Simulation summary

Compound; Case; Theory; Remark; Result
GeS2 (amorphous); one Ne atom, at one cell's bottleneck, in a ring of 9 Ge and 8 S atoms, centred 2.4 Å from the nearest atom of the undisturbed glass, closest contact Ne to S 2.84 Å; rev-vdW-DF2 on r2SCAN+rVV10 geometries; "not checked against measurements; a learned potential made the glass; the top is approximate, as no saddle converged"; Ea for permeation (highest transition state on the easiest route through the glass vs. the free gas) 0.31 eV
the gas-phase abstraction Ru(cod)(CO)3 + H → Ru(cyclo[CH2CH2CHCHCH2CHCHCH])(CO)3 + H2; cod: 1,5-cyclooctadiene; transition-state theory with Eckart tunneling on PW6B95-D3(BJ)//ωB97X-D3(BJ); not checked against measurements; "log₁₀ of the rate coefficient in cm³ molecule⁻¹ s⁻¹ at 100 °C in the high-pressure limit -11.4; log₁₀ of the rate coefficient in cm³ molecule⁻¹ s⁻¹ at 200 °C in the high-pressure limit -11.2; log₁₀ of the rate coefficient in cm³ molecule⁻¹ s⁻¹ at 300 °C in the high-pressure limit -11.1; log₁₀ of the rate coefficient in cm³ molecule⁻¹ s⁻¹ at 400 °C in the high-pressure limit -11.0"
α-cristobalite SiO2(101) terminated by 4.9 non-geminal single silanol groups per nm²; "reaction O-WCl4* + NH3 → O-WCl3(NH2)* + HCl (co-reactant's ligand exchange; following O-H* + WCl5 → O-WCl4* + HCl; the grafted W is bonded to one O and one OH of the surface), 1.63 nm² cell"; RPBE//r2SCAN+rVV10; not checked against measurements; "reactant adsorption energy (negative if bound) -1.36 eV; energy of the separated products relative to the separated reactants -0.29 eV; overall reaction energy at the best site found, separated reactants to separated products 0.01 eV; reaction energy from separated reactants to adsorbed products, before desorption -0.44 eV; desorption energy of the gaseous product 0.15 eV"
gaseous BCl2(OSiMe3); name: dichloro(trimethylsiloxy)borane; CCSD(T)//ωB97X-D3(BJ); "not checked against measurements; the ion is at best metastable"; vertical detachment energy of the anion 1.54 eV